Computed values

At the r2SCAN on HSE06 geometries level, beryllium substituting for silicon in 4H-SiC in P6_3mc (4H polytype, charge 0, spin 1, on the hexagonal site of Si, about Cs symmetry, nucleus: C with 1 Be at 1.85 Å and 3 Si at 1.86 to 1.88 Å, 3.14 Å from the atom with the most spin) (remark: in a test radical the isotropic part was over 25% off the all-electron value) shows a carbon-13 contact hyperfine coupling of 20.3 MHz and a dipolar ¹³C hyperfine coupling constant T (A∥ = a_iso + 2T) of 8.03 MHz.
According to DD-PBE0 on HSE06 geometries, a substitutional silver impurity in diamond (C) (charge -1, spin 1, about C3v symmetry, nucleus: C with 3 C at 1.47 to 1.50 Å and 1 Ag at 1.90 Å, 1.9 Å from the atom with the most spin, mean of 3 alike) has a carbon-13 contact hyperfine coupling of 25.0 MHz, a dipolar ¹³C hyperfine coupling constant T (A∥ = a_iso + 2T) of 21.5 MHz and a Voronoi atomic spin population ρ of 0.346 electrons.